Computed values

Task: estimate the GGA-PBEsol result for a Te dopant on an As site (Te_As) (site 1 of 3) in monoclinic ordered In0.4Ga0.6As0.6Sb0.4 (Cm) (1 in 9) (remark: doubtful).
Answer: ΔE_sub 0.1 eV

Q: What does DFT-LDA give for Y4Si3GeO14 (P21)?
A: The calculated VBM–CBM gap is 4.5 eV.

Q: What does PET-MAD-S 1.6 (machine-learned potential) give for an In dopant on a Zn site (In_Zn) in rhombohedral ordered Cd0.75Zn0.25S (R3m) (1 in 4)?
A: The ΔE_sub is 0.7 eV.

Q: What does HSE give for the (110) surface of CrIrAl2 (Fm-3m) (6.4 Å film)?
A: The calculated VBM–CBM gap is 0.0 eV.

Task: estimate the r2SCAN+D3(BJ)-ATM result for monoclinic ZnCd5O6 (010) (C2/m) (14.7 Å film).
Answer: surface energy γ 1.5 J m⁻²

Task: estimate the r²SCAN result for rhombohedral RhCo3As4S4 (R3).
Answer: formation energy -0.5 eV atom⁻¹

Q: What does HSE give for monoclinic Zn4CdMgO6 (100) (C2/m) (19.5 Å film)?
A: The calculated minimum direct band gap is 2.352 eV.

Q: What does AM05 give for a Hg dopant on an Au site (Hg_Au) in rhombohedral Bi6AuPd3Sb2 (R-3) (1 in 4) (remark: doubtful: it includes the strain energy of another functional's geometry)?
A: The ΔE_sub is 0.6 eV.

Q: What does PBEsol+DMFT give for a Fe dopant on an In site (Fe_In) in h-InYO3 (1 in 6)?
A: The maximum long-time d-shell magnetic moment in the paramagnetic phase is 4.703 Bohr magnetons and the highest instantaneous on-site magnetic moment of the d electrons is 4.731 Bohr magnetons.

Task: estimate the rev-vdW-DF2 result for triclinic ordered MoOI3.5Cl0.5 (P1).
Answer: mean atomic volume 29 Å^3/atom

Q: What does r²SCAN give for tetragonal Cu2YbSi2 (I4/mmm)?
A: The calculated VBM–CBM gap is 0.0 eV.
When it is measured, the band gap is 0 eV (ThCr2Si2 type, a metal, no gap).

Q: What does OFR2 give for a Sn dopant on a Sb site (Sn_Sb) in hexagonal ordered HfSb0.25As0.5P0.25 (P-6m2) (1 in 4) (remark: doubtful: it includes the strain energy of another functional's geometry)?
A: The ΔE_sub is 0.7 eV.

Task: estimate the HSE result for the (110) surface of Al2AsSb (Amm2) (7.7 Å film) (remark: doubtful: it includes the strain energy of another functional's geometry).
Answer: surface energy γ 0.2 J m⁻²

Q: What does HSE06+D3 give for a 2D sheet of rhombohedral Sb2SSe2 (R3m) (1 layer) (remark: doubtful)?
A: The electron affinity χ is 5.0 eV.

Task: estimate the r2SCAN+rVV10 result for F substituting for O (5-fold site) in RbLiCrO4 (P63) (1 in 24).
Answer: net magnetic moment of the simulation cell (spin only) 1 Bohr magnetons and largest on-site spin moment 0.827 Bohr magnetons

Q: What does r2SCAN+D4 give for the (11-20) surface of Rb3OI (P63/mmc) (15.4 Å film)?
A: The surface energy γ is 0.2 J m⁻².